compound	symmetry	theory	remark	alloy formation enthalpy from the I-42d parent compounds AgAlS2 and AgAlSe2 [meV per atom]
orthorhombic AgAlSeS	I2_12_12_1, no. 24	GAM	doubtful: the cell and its end members may not have kept one structure	8.288